Calculated properties

Zr2MoCN2 (I4/mmm) by r²SCAN => atomic volume 12 Å³/atom
RbInSe2 (I-42d) by HSE06 => theoretical min. direct gap 2.21 eV, theoretical band gap with SOC 2.17 eV
CsSr3Zn3Si20 (P42/mmc), (111) surface by r²SCAN => γ_surf 0.9 J/m2
GdAg11GaAs3Se16 (Cm) by HSE06 => theoretical band gap Eg 0.8 eV
Co9PtAl5Te2 (I4mm) by r²SCAN => atomic volume 14 Å³/atom
GaAsS4 (I-4), neutral arsenic monovacancy (VAs), at the As-rich extreme by r2SCAN+rVV10 => formation energy E_f 2.4 eV
Ta5As4 (I4/m) by r²SCAN => ρ 12.00 g/cc, cohesive energy Ec 6.29 eV/atom, total DOS at the Fermi energy 0.293 per eV per atom
Y2RuIr3 (R-3m), (11-23) surface by r²SCAN => work function Φ 3.9 eV
Pt3Ge2 (Cmcm) by r²SCAN => B0 188 GPa
Pr2ZrIr (P4/nmm) by r²SCAN => formation energy -0.5 eV/atom
Hf4Zr16O37S (P1) by r²SCAN => theoretical min. direct gap 1.11 eV
K2Ir3Ge3 (Cmcm), (010) surface by r²SCAN => γ_surf 0.2 J/m2
LaTa3W2MoS12 (P-1) by r2SCAN+rVV10 => ρ 6.32 g/cc, cohesive energy Ec 5.92 eV/atom
LiSr5GdMg5O12 (P-1) by r²SCAN => B0 113 GPa
Na4CuSc2In3ZrS12 (P21/m) by r2SCAN+rVV10 => net spin moment 0.0 μB per atom
BiFeO4 (I41md) by r2SCAN+U => net spin moment 0.0 μB per atom